harmonic transition-state theory on optB88-vdW//rev-vdW-DF2 run on CH2CHOH* → CH2COH* + H* on Ni(111) (remark: the same calculation in rev-vdW-DF2 missed its lab check on barriers) finished: log10 of the forward rate constant in s⁻¹ (200 °C) = 8.0, log10 of the forward rate constant in s⁻¹ (300 °C) = 8.8, log10 of the forward rate constant in s⁻¹ (400 °C) = 9.5, log10 of the backward rate constant in s⁻¹ (300 °C, per site at unit coverages) = 7.7, log10 of the reaction probability per collision from the gas (300 °C) = -0.2
harmonic transition-state theory on optB88-vdW//rev-vdW-DF2 run on the reaction C2H4* → CH2CH* + H* on Rh(111) precovered with 4.0 C per nm², 1.01 nm² cell (remark: the same calculation in rev-vdW-DF2 missed its lab check on clean surfaces' barriers) finished: log10 of the forward rate constant in s⁻¹ (200 °C) = 6.2, log10 of the forward rate constant in s⁻¹ (300 °C) = 7.3, log10 of the forward rate constant in s⁻¹ (400 °C) = 8.0, log10 of the backward rate constant in s⁻¹ (300 °C, per site at unit coverages) = 9.4
harmonic transition-state theory on optB88-vdW//rev-vdW-DF2 run on surface reaction Ta(CH3)3Cl2(a) → Ta(CH2)(CH3)2Cl2(a) + H(a) on the N termination of ε-TaN(10-11) (remark: the same calculation in rev-vdW-DF2 missed its lab check on barriers; it probably has a faster way to split) finished: log10 of the forward rate constant in s⁻¹ (200 °C) = 9.7, log10 of the forward rate constant in s⁻¹ (300 °C) = 10.3, log10 of the forward rate constant in s⁻¹ (400 °C) = 10.7, log10 of the backward rate constant in s⁻¹ (300 °C, per site at unit coverages) = -1.9, log10 of the reaction probability per collision from the gas (300 °C) = 0.0
harmonic transition-state theory on r²SCAN+rVV10//rev-vdW-DF2 run on CH2CHO* → CHCHO* + H* on Cu(111) (remark: the same calculation in rev-vdW-DF2 missed its lab check on barriers) finished: log10 of the forward rate constant in s⁻¹ (200 °C) = 3.0, log10 of the forward rate constant in s⁻¹ (300 °C) = 4.7, log10 of the forward rate constant in s⁻¹ (400 °C) = 5.9, log10 of the backward rate constant in s⁻¹ (300 °C, per site at unit coverages) = 6.6
harmonic transition-state theory on r²SCAN+rVV10//rev-vdW-DF2 run on the reaction Ni(iPr-dad)2* → Ni(iPr-dad)* + iPr-dad* on Al/Ni-terminated NiAl(110), iPr-dad: 1,4-diisopropyl-1,4-diazabutadiene (remark: the same calculation in rev-vdW-DF2 missed its lab check on barriers; DFT didn't follow the whole path) finished: log10 of the forward rate constant in s⁻¹ (200 °C) = 8.8, log10 of the forward rate constant in s⁻¹ (300 °C) = 9.4, log10 of the forward rate constant in s⁻¹ (400 °C) = 9.8, log10 of the backward rate constant in s⁻¹ (300 °C, per site at unit coverages) = -6.6, log10 of the reaction probability per collision from the gas (300 °C) = 0.0
harmonic transition-state theory on rev-vdW-DF2 run on elementary step SiH3N(CH3)2* + * → N(CH3)2* + SiH3* on Si-terminated Mo3Si(110) (remark: this method missed its lab check on barriers; the barrier may be too low, as DFT didn't follow the whole path) finished: log10 of the forward rate constant in s⁻¹ (200 °C) = -1.8, log10 of the forward rate constant in s⁻¹ (300 °C) = 1.0, log10 of the forward rate constant in s⁻¹ (400 °C) = 2.9, log10 of the backward rate constant in s⁻¹ (300 °C, per site at unit coverages) = 3.7, log10 of the reaction probability per collision from the gas (300 °C) = 0.0
harmonic transition-state theory on r²SCAN+rVV10//rev-vdW-DF2 run on HCHO* → HCO* + H* on Mo(321) (remark: the same calculation in rev-vdW-DF2 missed its lab check on barriers) finished: log10 of the forward rate constant in s⁻¹ (200 °C) = 8.7, log10 of the forward rate constant in s⁻¹ (300 °C) = 9.5, log10 of the forward rate constant in s⁻¹ (400 °C) = 10.1, log10 of the backward rate constant in s⁻¹ (300 °C, per site at unit coverages) = 4.4, log10 of the reaction probability per collision from the gas (300 °C) = 0.0
harmonic transition-state theory on optB88-vdW//rev-vdW-DF2 run on CCHCO* → CCHC* + O* on Ir(211) (remark: the same calculation in rev-vdW-DF2 missed its lab check on barriers) finished: log10 of the forward rate constant in s⁻¹ (200 °C) = -5.5, log10 of the forward rate constant in s⁻¹ (300 °C) = -2.4, log10 of the forward rate constant in s⁻¹ (400 °C) = -0.2, log10 of the backward rate constant in s⁻¹ (300 °C, per site at unit coverages) = -2.7
harmonic transition-state theory on r²SCAN+rVV10//rev-vdW-DF2 run on reaction cyclo[CCHCHCHCHCH]* → cyclo[CCCHCHCHCH]* + H* on Mo/N-terminated β-Mo2N(001) (remark: the same calculation in rev-vdW-DF2 missed its lab check on barriers) finished: log10 of the forward rate constant in s⁻¹ (200 °C) = 9.4, log10 of the forward rate constant in s⁻¹ (300 °C) = 10.1, log10 of the forward rate constant in s⁻¹ (400 °C) = 10.6, log10 of the backward rate constant in s⁻¹ (300 °C, per site at unit coverages) = 8.2
harmonic transition-state theory on RPBE//rev-vdW-DF2 run on elementary step SiI3* → SiI2* + I* over the silicon-terminated (021) facet of C49-phase TiSi2 (axis convention a < c < b) (remark: the surface itself rearranges; an adsorbate has partly split; DFT didn't follow the whole path; the saddle is mainly another motion than the bond's breaking) finished: log10 of the forward rate constant in s⁻¹ (200 °C) = 11.6, log10 of the forward rate constant in s⁻¹ (300 °C) = 11.7, log10 of the forward rate constant in s⁻¹ (400 °C) = 11.8
harmonic transition-state theory on RPBE//rev-vdW-DF2 run on H elimination from adsorbed cyclo[CH2CH2CH2CH2CH2] to adsorbed cyclo[CH2CH2CH2CH2CH] plus adsorbed H on the Al-terminated Al3Ti(110) surface (remark: the reactant is unbound in this method, so this means little) finished: log10 of the forward rate constant in s⁻¹ (200 °C) = -5.2, log10 of the forward rate constant in s⁻¹ (300 °C) = -2.2, log10 of the forward rate constant in s⁻¹ (400 °C) = -0.1
harmonic transition-state theory on r²SCAN+rVV10//rev-vdW-DF2 run on CH2C_ads → CH2_ads + C_ads on RhSi(011) (MnP prototype, Si surface termination, Miller indices for b < a < c) (remark: the same calculation in rev-vdW-DF2 missed its lab check on barriers) finished: log10 of the forward rate constant in s⁻¹ (200 °C) = -10.3, log10 of the forward rate constant in s⁻¹ (300 °C) = -6.2, log10 of the forward rate constant in s⁻¹ (400 °C) = -3.3, log10 of the backward rate constant in s⁻¹ (300 °C, per site at unit coverages) = 2.4
harmonic transition-state theory on r²SCAN+rVV10//rev-vdW-DF2 run on CCHCHCHO + O → CCHCHCO + OH reaction with all species adsorbed on W(110) (remark: the same calculation in rev-vdW-DF2 missed its lab check on barriers) finished: log10 of the forward rate constant in s⁻¹ (200 °C, per site at unit coverages) = -3.7, log10 of the forward rate constant in s⁻¹ (300 °C, per site at unit coverages) = -0.8, log10 of the forward rate constant in s⁻¹ (400 °C, per site at unit coverages) = 1.3, log10 of the backward rate constant in s⁻¹ (300 °C, per site at unit coverages) = 4.1
harmonic transition-state theory on rev-vdW-DF2 run on CCHCHC* → CCHCC* + H* on Co(0001) (remark: this method missed its lab check on barriers) finished: log10 of the forward rate constant in s⁻¹ (200 °C) = 0.2, log10 of the forward rate constant in s⁻¹ (300 °C) = 2.5, log10 of the forward rate constant in s⁻¹ (400 °C) = 4.1, log10 of the backward rate constant in s⁻¹ (300 °C, per site at unit coverages) = 4.5
harmonic transition-state theory on r²SCAN+rVV10//rev-vdW-DF2 run on elementary step CH2CHCHC* → CHCHCHC* + H* at the Co/Si-terminated (100) surface of CoSi (remark: the same calculation in rev-vdW-DF2 missed its lab check on barriers; the slab's lower magnetic state isn't used) finished: log10 of the forward rate constant in s⁻¹ (200 °C) = 10.2, log10 of the forward rate constant in s⁻¹ (300 °C) = 10.6, log10 of the forward rate constant in s⁻¹ (400 °C) = 11.0, log10 of the backward rate constant in s⁻¹ (300 °C, per site at unit coverages) = 8.4
harmonic transition-state theory on optB88-vdW//rev-vdW-DF2 run on CHCHCCHO + O → CHCHCCO + OH reaction with all species adsorbed on Ru(10-15) (remark: the same calculation in rev-vdW-DF2 missed its lab check on barriers) finished: log10 of the forward rate constant in s⁻¹ (200 °C, per site at unit coverages) = -6.0, log10 of the forward rate constant in s⁻¹ (300 °C, per site at unit coverages) = -2.6, log10 of the forward rate constant in s⁻¹ (400 °C, per site at unit coverages) = -0.2, log10 of the backward rate constant in s⁻¹ (300 °C, per site at unit coverages) = 0.0
harmonic transition-state theory on rev-vdW-DF2 run on the reaction SiHCl2* → SiHCl* + Cl* on Si-terminated IrSi(011) (axes b < a < c) (remark: this method missed its lab check on barriers) finished: log10 of the forward rate constant in s⁻¹ (200 °C) = 11.7, log10 of the forward rate constant in s⁻¹ (300 °C) = 11.9, log10 of the forward rate constant in s⁻¹ (400 °C) = 12.0, log10 of the backward rate constant in s⁻¹ (300 °C, per site at unit coverages) = 8.4
harmonic transition-state theory on rev-vdW-DF2 run on the reaction Al(N(CH3)2)2(Cp)* → Al(N(CH3)2)(Cp)* + N(CH3)2* on Al-terminated θ-CuAl2(001) (remark: this method missed its lab check on barriers) finished: log10 of the forward rate constant in s⁻¹ (200 °C) = 6.9, log10 of the forward rate constant in s⁻¹ (300 °C) = 8.0, log10 of the forward rate constant in s⁻¹ (400 °C) = 8.9, log10 of the backward rate constant in s⁻¹ (300 °C, per site at unit coverages) = 6.2, log10 of the reaction probability per collision from the gas (300 °C) = 0.0
harmonic transition-state theory on optB88-vdW//rev-vdW-DF2 run on the reaction Pt(cyclo[C(CH2)CHCHCHCH])* → Pt* + cyclo[C(CH2)CHCHCHCH]* on Si-terminated PtSi(011) (axes b < a < c) (remark: the same calculation in rev-vdW-DF2 missed its lab check on barriers; the saddle has no imaginary mode on a rigid slab) finished: log10 of the forward rate constant in s⁻¹ (200 °C) = 7.3, log10 of the forward rate constant in s⁻¹ (300 °C) = 8.2, log10 of the forward rate constant in s⁻¹ (400 °C) = 8.9, log10 of the backward rate constant in s⁻¹ (300 °C, per site at unit coverages) = 12.3
harmonic transition-state theory on RPBE//rev-vdW-DF2 run on the reaction SiH2SiH2* → 2 SiH2* on Si-terminated NiSi2(111) finished: log10 of the forward rate constant in s⁻¹ (200 °C) = 0.8, log10 of the forward rate constant in s⁻¹ (300 °C) = 2.9, log10 of the forward rate constant in s⁻¹ (400 °C) = 4.3, log10 of the backward rate constant in s⁻¹ (300 °C, per site at unit coverages) = 7.3
harmonic transition-state theory on r²SCAN+rVV10//rev-vdW-DF2 run on the reaction IrCl(CO)3* + H* → Ir(CO)3* + HCl* on Al/Ir-terminated IrAl(110) (remark: the same calculation in rev-vdW-DF2 missed its lab check on barriers; an earlier saddle may be higher) finished: log10 of the forward rate constant in s⁻¹ (200 °C, per site at unit coverages) = 1.7, log10 of the forward rate constant in s⁻¹ (300 °C, per site at unit coverages) = 3.9, log10 of the forward rate constant in s⁻¹ (400 °C, per site at unit coverages) = 5.4, log10 of the backward rate constant in s⁻¹ (300 °C, per site at unit coverages) = 11.1
harmonic transition-state theory on r²SCAN+rVV10//rev-vdW-DF2 run on the reaction H2O* + O* → 2 OH* on Mo/Si-terminated tetragonal MoSi2(110) (remark: the same calculation in rev-vdW-DF2 missed its lab check on barriers; a lower minimum lies just before the saddle) finished: log10 of the forward rate constant in s⁻¹ (200 °C, per site at unit coverages) = 9.4, log10 of the forward rate constant in s⁻¹ (300 °C, per site at unit coverages) = 9.8, log10 of the forward rate constant in s⁻¹ (400 °C, per site at unit coverages) = 10.0
harmonic transition-state theory on r²SCAN+rVV10//rev-vdW-DF2 run on the reaction Co(tmeda)* → Co(CH3N(CH3)CH2CHN(CH3)CH3)* + H* on Si-terminated CoSi2(111), tmeda: tetramethylethylenediamine (remark: the same calculation in rev-vdW-DF2 missed its lab check on barriers; the barrier may be too low, as DFT didn't follow the whole path) finished: log10 of the forward rate constant in s⁻¹ (200 °C) = 5.5, log10 of the forward rate constant in s⁻¹ (300 °C) = 6.9, log10 of the forward rate constant in s⁻¹ (400 °C) = 7.9, log10 of the backward rate constant in s⁻¹ (300 °C, per site at unit coverages) = 4.4
harmonic transition-state theory on optB88-vdW//rev-vdW-DF2 run on elementary step CHOH* + * → HCO* + H* on Al3Ta(110) with Al termination (remark: the same calculation in rev-vdW-DF2 missed its lab check on barriers) finished: log10 of the forward rate constant in s⁻¹ (200 °C) = 4.8, log10 of the forward rate constant in s⁻¹ (300 °C) = 6.3, log10 of the forward rate constant in s⁻¹ (400 °C) = 7.3